Calculated properties

full-Heusler Co2MnSn, platinum-on-cobalt substitution (PtCo), site fraction 1/16 by r2SCAN meta-GGA -> lattice parameter a 5.988 Å, mean distance between the dopant and its 8 nearest neighbours 2.669 Å, atomic volume change ΔΩ/Ω0 1.898 %
Mg2Cu3Ge in R-3m, Al substituting for Ge, 1 in 4 by r2SCAN meta-GGA -> lattice parameter a 5.011 Å, unit cell dimension c 12.02 Å, mean distance between the dopant and its 6 nearest neighbours 2.467 Å, atomic volume change ΔΩ/Ω0 0.086 %
O9SnSr3Ti2 in P-3m1, no. 164 by DFT (PBEsol) -> lattice parameter a 5.579 Å, unit cell dimension c 6.845 Å
CGaNbTi in P-6m2, no. 187, silicon-on-carbon substitution (SiC), 25% Si-doped by r2SCAN meta-GGA -> lattice parameter a 3.056 Å, unit cell dimension c 14.45 Å, mean distance between the dopant and its 6 nearest neighbours 2.721 Å, atomic volume change ΔΩ/Ω0 4.770 %
Pd2Pt8Rh in C2/m, no. 12 by r2SCAN meta-GGA -> lattice parameter a 14.16 Å, unit cell dimension b 3.911 Å, unit cell dimension c 6.200 Å, mass density 18.82 g/cc, mean nearest-neighbour distance 2.749 Å, conventional unit cell angle β 105.3 °
Ge2Si in P31m, no. 157 by r2SCAN meta-GGA -> lattice parameter a 6.815 Å, unit cell dimension c 6.498 Å
S2Se4Sn2Ta in P3m1, no. 156 by r2SCAN+D3(BJ) -> lattice parameter a 3.668 Å, unit cell dimension c 18.42 Å
FeSi2 in P4/mmm, Co substituting for Fe, 25% Co by DFT (PBEsol) -> lattice parameter a 2.679 Å, unit cell dimension c 5.110 Å, mean distance between the dopant and its 8 nearest neighbours 2.353 Å, atomic volume change ΔΩ/Ω0 0.235 %
As2Sn2Sr in R-3m, no. 166, antimony-on-tin substitution (SbSn), site fraction 1/14 by r2SCAN meta-GGA -> lattice parameter a 4.263 Å, unit cell dimension c 26.84 Å, mean distance between the dopant and its 3 nearest neighbours 2.779 Å, atomic volume change ΔΩ/Ω0 0.486 %
β-MoSi2, platinum-on-silicon substitution (PtSi), site fraction 1/18 by r2SCAN meta-GGA -> lattice parameter a 4.649 Å, unit cell dimension c 6.512 Å, mean distance between the dopant and its 10 nearest neighbours 2.635 Å, atomic volume change ΔΩ/Ω0 1.791 %
hexagonal-diamond Ge in P63/mmc, C substituting for Ge, 1 in 48 by DFT (PBEsol) -> lattice parameter a 3.966 Å, unit cell dimension c 6.541 Å, mean distance between the dopant and its 4 nearest neighbours 2.078 Å, atomic volume change ΔΩ/Ω0 -2.624 %
Al2Cu3Hf2Ni in P3m1, no. 156 by r2SCAN meta-GGA -> lattice parameter a 4.153 Å, unit cell dimension c 7.906 Å, mass density 9.284 g/cc, mean nearest-neighbour distance 2.518 Å, closest atom–atom distance 2.465 Å
Ba2Ag2AsSb in P-6m2, Si substituting for As, 1 in 4 by r2SCAN meta-GGA -> lattice parameter a 4.727 Å, unit cell dimension c 9.309 Å, mean distance between the dopant and its 3 nearest neighbours 2.590 Å, atomic volume change ΔΩ/Ω0 0.514 %
CrPd2Ag in P4/mmm by r2SCAN meta-GGA -> lattice parameter a 4.051 Å, unit cell dimension c 3.755 Å, mass density 10.04 g/cc, mean nearest-neighbour distance 2.762 Å, average distance from Ag to its 12 nearest neighbors 2.796 Å
F5H2K2OV in C2/c, no. 15 by DFT (PBEsol) -> lattice parameter a 9.657 Å, unit cell dimension b 8.032 Å, unit cell dimension c 7.736 Å
B7Mg in C2/m, no. 12, phosphorus-on-boron substitution (PB) (site 1 of 5), site fraction 1/56 by r2SCAN meta-GGA -> lattice parameter a 10.06 Å, unit cell dimension b 10.55 Å, unit cell dimension c 5.967 Å, mean distance between the dopant and its 6 nearest neighbours 1.996 Å, atomic volume change ΔΩ/Ω0 1.629 %
Al2AsInP2 in P63mc, no. 186, sulfur-on-arsenic substitution (SAs), site fraction 1/8 by r2SCAN meta-GGA -> lattice parameter a 3.992 Å, unit cell dimension c 19.89 Å, mean distance between the dopant and its 4 nearest neighbours 2.546 Å, atomic volume change ΔΩ/Ω0 -0.402 %
CrFe2V in F-43m, no. 216, ruthenium-on-iron substitution (Ru_{Fe}) (next to 4 Cr and 4 Fe), 12.5% Ru-doped by DFT (PBEsol) -> lattice parameter a 5.676 Å, mean distance between the dopant and its 8 nearest neighbours 2.492 Å, atomic volume change ΔΩ/Ω0 2.374 %
AgMgSr, film with its surfaces parallel to the (100) planes, slab thickness of about 8 Å, surface indexed in the ordered cell by DFT (PBEsol) -> lattice parameter a 4.726 Å, unit cell dimension b 8.869 Å, mean nearest-neighbour distance 2.908 Å, height difference Δz between the highest and lowest atoms 6.592 Å
Ca4NiO6 in R-3c, Pd substituting for Ni, 1 in 4 by r2SCAN meta-GGA -> lattice parameter a 9.140 Å, unit cell dimension c 11.10 Å, mean distance between the dopant and its 6 nearest neighbours 2.018 Å, atomic volume change ΔΩ/Ω0 1.305 %
Al4AsPSb2 in Pmm2, no. 25, sulfur-on-arsenic substitution (SAs), site fraction 1/4 by r2SCAN meta-GGA -> lattice parameter a 4.157 Å, unit cell dimension b 8.344 Å, unit cell dimension c 5.810 Å, mean distance between the dopant and its 4 nearest neighbours 2.498 Å, atomic volume change ΔΩ/Ω0 -0.682 %
InN8Sc3Y4 in Imm2, no. 44, strontium-on-yttrium substitution (SrY) (site 2 of 4), site fraction 1/8 by r2SCAN meta-GGA -> lattice parameter a 4.774 Å, unit cell dimension b 4.775 Å, unit cell dimension c 18.94 Å, mean distance between the dopant and its 6 nearest neighbours 2.481 Å, atomic volume change ΔΩ/Ω0 1.620 %
zinc-blende AlAs in F-43m, Cl substituting for As, 1 in 27 by r2SCAN meta-GGA -> lattice parameter a 5.682 Å, mean distance between the dopant and its 4 nearest neighbours 2.662 Å, atomic volume change ΔΩ/Ω0 0.196 %
Cu2MgS2Se2Si in Fmm2, no. 42 by HSE06 hybrid DFT -> lattice parameter a 7.803 Å, unit cell dimension b 7.865 Å, unit cell dimension c 10.64 Å, mass density 4.083 g/cc, mean nearest-neighbour distance 2.264 Å, average distance from Se to its 4 nearest neighbors 2.433 Å
In2Pd3Zn in P4/mmm, no. 123 by r2SCAN meta-GGA -> lattice parameter a 3.165 Å, unit cell dimension c 9.752 Å
Al4La in Immm, no. 71 by DFT (PBEsol) -> lattice parameter a 4.298 Å, unit cell dimension b 4.301 Å, unit cell dimension c 11.23 Å
Zr4N in Cmce by r2SCAN meta-GGA -> lattice parameter a 6.466 Å, unit cell dimension b 11.49 Å, unit cell dimension c 5.257 Å, mass density 6.444 g/cc, mean nearest-neighbour distance 2.252 Å, closest atom–atom distance 2.244 Å
scheelite-type LuVO4 in I41/a, Dy substituting for Lu, 1 in 4 by DFT (PBEsol) -> lattice parameter a 4.968 Å, unit cell dimension c 10.99 Å, mean distance between the dopant and its 8 nearest neighbours 2.341 Å, atomic volume change ΔΩ/Ω0 1.033 %
Si in Ia-3, Ru substituting for Si, 1 in 64 by r2SCAN meta-GGA -> lattice parameter a 6.632 Å, mean distance between the dopant and its 4 nearest neighbours 2.340 Å, atomic volume change ΔΩ/Ω0 -0.665 %
fluorite-type Al2Au, tin-on-aluminum substitution (SnAl), site fraction 1/16 by r2SCAN meta-GGA -> lattice parameter a 6.044 Å, mean distance between the dopant and its 4 nearest neighbours 2.702 Å, atomic volume change ΔΩ/Ω0 1.924 %
Ga3N2Y7 in P2/m, no. 10, mercury-on-gallium substitution (HgGa) (12-fold site), site fraction 1/6 by r2SCAN meta-GGA -> lattice parameter a 4.775 Å, unit cell dimension b 4.634 Å, unit cell dimension c 12.18 Å, mean distance between the dopant and its 12 nearest neighbours 3.357 Å, atomic volume change ΔΩ/Ω0 0.659 %
L12 Ag3In, arsenic-on-indium substitution (AsIn), site fraction 1/8 by r2SCAN meta-GGA -> lattice parameter a 4.184 Å, mean distance between the dopant and its 12 nearest neighbours 2.949 Å, atomic volume change ΔΩ/Ω0 -0.084 %